Within DFT-LDA, Zr4CrN5 (R-3m) is found to have a magnetic moment of 0.19 μB/atom.

Within GGA-PBEsol, NaBCl4 (Cmcm) (remark: doubtful) is found to have a hole mass (harmonic mean over directions) of 2.708 m_e.